Simulation summary

* gaseous Sn(NEtMe)4, name: tetrakis(ethylmethylamido)tin: G0W0@ωB97X-D3(BJ)//ωB97X-D3(BJ) (remark: not checked against measurements) IE of occupied level 14, numbered from the top with degenerate levels merged 14.5 eV, IE of occupied level 15, numbered from the top with degenerate levels merged 15.0 eV, IE of occupied level 16, numbered from the top with degenerate levels merged 15.3 eV, IE of occupied level 17, numbered from the top with degenerate levels merged 15.7 eV, IE of occupied level 18, numbered from the top with degenerate levels merged 16.0 eV, IE of occupied level 19, numbered from the top with degenerate levels merged 16.9 eV